We ran a collision-limit estimate on ωB97M(2)//PBE0-D3(BJ) with Lindemann falloff on the gas-phase reaction AlH2(dmap) → AlH(dmap) + H (dmap: 1-dimethylamino-2-propoxide) (remark: not checked against measurements) and found that its upper-limit log10 k (k in s⁻¹) at 300 °C with 100 Pa of N2 as bath gas is -17.3.

We ran r²SCAN on a Zn atom (neighbours O at 1.87, 1.92 and 2.01 Å; H at 1.65 Å; nearest metal Zn at 2.87 Å; 1.65 Å from the defect) at an O vacancy holding two H (charge 0; as two H on metals; the missing O was bonded to 2 In, 1 Ga and 1 Zn; nearest metals Ga at 1.7 Å, Zn at 2.0 Å, In at 2.2 Å, In at 2.6 Å and Zn at 3.3 Å) in amorphous phase of InGaZnO4 (3 K/ps quench) (remark: not checked against measurements; a learned potential made the glass; with the core hole its sign may differ) and found that its Zn 1s binding energy shift in the initial-state approximation, relative to the Zn mean in the pristine film is 0.76 eV and its initial-state chemical shift of the Zn 1s XPS binding energy from the same atom's defect-free value is 0.64 eV.

When the reaction [C5H4N]* + Hf(MeCp)2Me(OMe) → Me* + [C5H4N]Hf(MeCp)2(OMe)* (Hf(MeCp)2Me(OMe) = methoxo(methyl)bis(methylcyclopentadienyl)hafnium) at a full inhibitor layer of pyridine (bound by pyridine → C5H4N* + ½ H2; 4.7 per nm²) on clean Cu(111) (at a gas pressure of 10 Pa, in a 1.48 nm² simulation cell) is calculated with transition-state theory on optB88-vdW//r2SCAN+rVV10 (remark: not checked against measurements; from a constrained structure, not a true saddle; the final products' energy is unknown; with estimated vibrations), the log10 of the net rate per site in s⁻¹ at 150 °C, for this reaction in the absence of competing ones is -60.4, the log10 of the net rate per site in s⁻¹ at 250 °C, for this reaction in the absence of competing ones is -49.5 and the log10 of the net rate per site in s⁻¹ at 350 °C, for this reaction in the absence of competing ones is -42.1.

We ran r²SCAN on F at the Σ7 (321)[-111] symmetric tilt grain boundary in bcc Mo (replacing the most tightly squeezed molybdenum atom, one solute atom for every 0.93 nm²) (remark: this method missed its lab check; the solute relaxes over 1 Å off that site) and found that its segregation energy relative to a substitutional site in bulk Mo (negative = favorable segregation) is -1.82 eV.

When a bilayer of MoSSe (Se-Mo-S from the bottom) on WSe2 midway between AbA BcB and AbA CaC stacking (bottom-up stacking notation, uppercase anions, strained into a commensurate 1×1 cell) is calculated with optB86b-vdW (remark: not checked against measurements), the electrostatic potential step Δφ across the slab (vacuum above minus below) is -773.7 mV.

We ran r2SCAN+rVV10 on the reaction MoCl5 → MoCl4* + Cl* at a full inhibitor layer of butyl(dimethylamino)dimethylsilane (bound by SiMe2(nBu)(NMe2) → SiC8H20N* + ½ H2; 2.0 per nm²), less one molecule per cell, on clean W(110) (surface cell area 1.48 nm²) (remark: not checked against measurements; from a constrained structure, not a true saddle) and found that its transition-state energy referenced to the reactants at infinite separation is -6.39 eV, its surface reaction barrier starting from the adsorbed state is 0.32 eV and its ΔETS = ETS(with inhibitor) − ETS(without inhibitor), best site on each surface is 0.37 eV.

We ran r²SCAN on Be on Pb's site in PbZrO3 (Pbam) (on the 4g site with 4 O neighbours at a mean 2.50 Å) and found that its Bader charge of the Be atom in charge state 0 is 1.75 e and its Bader charge of the Be atom in charge state -2 is 1.74 e.

When a SrTiO3-based perovskite alloy with 1 La on the Sr sublattice and 1 Al on the Ti sublattice per 4 formula units (most energetically favorable configuration examined, (001) film with +1% biaxial misfit strain, symmetry P1) is calculated with r2SCAN+rVV10 (remark: not checked against measurements; for one orientation of the dopants), the effective coordination number of La is 10.9, the max. La displacement from ideal site is 0.10 Å, the average length of the bonds to titanium is 1.954 Å, the shortest Ti–ligand distance is 1.915 Å, the effective coordination number of Ti is 6 and the max. Ti displacement from ideal site is 0.04 Å.

When an O atom (bonded to 1 In and 2 Zn; 2.78 Å from the defect) at an O vacancy (charge 0; the missing O was bonded to 1 Ga and 3 Zn; nearest metals Zn at 1.5 Å, Zn at 1.6 Å, Zn at 1.6 Å, Ga at 2.7 Å and In at 3.5 Å) in non-crystalline In–Ga–Zn oxide with [In]:[Ga]:[Zn] = 1:2:1 is calculated with HSE06 on r2SCAN geometries (remark: such values missed their lab check; a learned potential made the glass), the C_Q(¹⁷O) is 4.98 MHz.

When the etch step Cl(g) → Cl (on the site's own Si), with the surface's Si-Si and Si-Si (the named bond) parted (the first reaction of Cl• near the Si-Si back bond of (*Si)2SiCl2; once the site has reacted with 1 Cl2) on Si(111) with one Cl on each top Si atom (1.15 nm² supercell) is calculated with r2SCAN+rVV10 (remark: an adsorbed atom starts beneath the surface; includes the strain of a crowded layer; without the halogen atom's spin-orbit coupling), the ZPE(TS) − ZPE(separated reactants) is 0.00 eV and the ZPVE correction to the adsorption energy before reaction is 0.01 eV.

When an ordered monolayer of the aminosilane C10H17NSi (O-H* + R-SiMe2(NMe2) → O-SiMe2R* + HNMe2, R = phenyl) on α-Al2O3(0001) (hydroxylated, 15.3 μ-OH/nm²) (molecules packed at 2.04 per nm², 2 to a cell) is calculated with optB88-vdW on rev-vdW-DF2 geometries (remark: this kind of calculation missed its lab check; such changes were mostly too negative), the work function shift ΔΦ on coating (vacuum-level step, excluding band bending) is 0.36 eV.

When the aqueous half-reaction [Mo(OH)4(H2O)2] + H⁺ + e⁻ ⇌ [Mo(OH)3(H2O)3] is calculated with PBE0-D3(BJ)/SMD//B3LYP-D4 with 12 explicit outer waters (remark: the method's mean absolute error on like measurements is 0.19 V), the standard reduction potential vs. SHE is -0.11 V.